Computed values

Calculations on rhombohedral ordered In1.5Ga0.5O3 (space group R3, No. 146) with PET-OMAD-S (machine-learned potential) yield a volume of 11.9 Å³ per atom.